- hexagonal lanthana (space group P-3m1), -2% uniaxial deformation along [1-100]: PBE (remark: doubtful) me* 1.49 mₑ
- Ga4Al2P3Sb3 (space group P-4m2), same cell size and shape as Ga4Al2P3As3: LDA (remark: doubtful) me* 0.18 mₑ
- Mo2STe3 (space group Imm2), ε_biax = -1% in the (010) plane: r2SCAN+rVV10 me* 0.65 mₑ
- TiGeSiO6 (space group P2), ε_biax = -2% in the (001) plane: PBEsol me* 2.81 mₑ
- Ge3HfF10 (space group Pmmm): GLLB-SC me* 0.64 mₑ
- Sr2HfPbO6 (space group Fm-3m): PBEsol me* 0.32 mₑ
- Ba2ZrSnO6 (space group P4/mmm), under uniaxial strain of +1% in the [100] direction, other dimensions fixed: rSCAN me* 0.32 mₑ
- YNaOS (space group P3m1): PBEsol (remark: doubtful) me* 0.48 mₑ
- Bi2Sb2Se3STe2 (space group R3m): PBEsol+D3(BJ) me* 0.14 mₑ
- α-cristobalite silicon dioxide: PBE me* 0.57 mₑ [expt.: SiO2 (amorphous): electron mass = 0.5 m_e (film, tunnelling effective mass, thermally grown thin oxide, Fowler-Nordheim tunnelling)]
- GeSi2N4 (space group Cc), ε_biax = -2.25% in the (001) plane: PBEsol me* 0.77 mₑ
- Ga4Se3Te3, sheet, on the lattice of Sb4Se3Te3: revTPSS (remark: doubtful: a control may not isolate what it is meant to, or may not be quite as described) me* 0.18 mₑ
- W3MoO12 (space group I4mm), -1.6% uniaxial deformation along [110]: r2SCAN me* 0.27 mₑ
- BaSrZr2O6 (space group P4/mmm): PBEsol me* 0.48 mₑ
- InB2P3 (space group R3), ε_biax = -1% in the (11-20) plane: PBE (remark: doubtful) me* 0.37 mₑ
- Ga4AlAs5 (space group I-4m2): PBE me* 0.03 mₑ
- scandium niobate (space group P-4m2): PBE (remark: doubtful) me* 0.63 mₑ
- In3GaS6 (space group R3): PBEsol me* 0.07 mₑ
- BaSrHfTiO6 (space group Pmmm): PBEsol me* 0.61 mₑ
- Ca2LaTaO6 (space group I4/m): RPBE (remark: doubtful) me* 0.94 mₑ
- Ti2N2O (space group Cmc21), +1% uniaxial deformation along [100]: PBE (remark: doubtful: the k-points may have missed a band edge, or a crossing of bands) me* 0.99 mₑ
- cubic barium chloride: PBEsol (remark: doubtful) me* 0.89 mₑ
- Ba3ZrTi2O9 (space group Pmm2): r2SCAN+rVV10 me* 0.81 mₑ
- Ca2TiSnO6 (space group P4/mmm): LDA (remark: doubtful) me* 0.63 mₑ